Compound & Symmetry & Functional & Formation energy per atom [eV atom⁻¹] \\
\hline
Li$_{2}$Sr$_{2}$MnO$_{4}$F$_{3}$ & P-42$_{1}$m & r2SCAN+U & -2.90 \\
PmAg$_{5}$Zn & I-4m2 & r²SCAN & -0.18 \\
ScNi$_{4}$B$_{2}$ & C2/c & r²SCAN & -0.24 \\
Ca5SnBr6 & C2/m & r2SCAN+rVV10 & -1.89 \\
Sr2CuWO6 & I4/m & r2SCAN+rVV10 & -2.57 \\
BaSiOTe$_{2}$ & P2$_{1}$2$_{1}$2$_{1}$ & HSE06+D3 & -1.76 \\
costibite cobalt sulfoantimonide & Pmn2$_{1}$ & r²SCAN & -0.36 \\
UCo2 & Fd-3m & r²SCAN & -0.08 \\
L21 ScCu$_{2}$Ga & - & PBE & -0.38 \\
Sr2FeWO6 & P21 & r2SCAN+U & -2.62 \\
B$_{4}$Se$_{5}$S & P2$_{1}$/c & HSE06+D3 & -0.15 \\
NaCaScO$_{3}$ & C2/m & r²SCAN & -3.13 \\
KMoSe$_{2}$ & Cmmm & r²SCAN & -0.82 \\
CaZnO2 & R-3m & r²SCAN & -2.33 \\
NaUO$_{3}$(OH) & R3m & r2SCAN+rVV10 & -2.53 \\
Mn$_{9}$O$_{8}$F$_{2}$ & C2 & r2SCAN+U & -2.09 \\
Cs$_{2}$Co$_{3}$Se$_{4}$ & Ibam & r²SCAN & -0.75 \\
KPt3CuAg & P6/mmm & r²SCAN & -0.13 \\
Ca$_{3}$Fe$_{2}$O$_{5}$I$_{2}$ & I4/mmm & r²SCAN & -2.25 \\
Li4Co3CrO8 & P3m1 & r2SCAN+U & -1.85 \\
RbY$_{2}$SbS$_{5}$ & P2$_{1}$/m & r2SCAN+rVV10 & -1.70 \\
LiBaSb & F-43m & r²SCAN & -0.95 \\
Fr2GeRnF6 & I4/mmm & r2SCAN+rVV10 & -2.71 \\
AgNbSe2 & P63mc & r²SCAN & -0.69 \\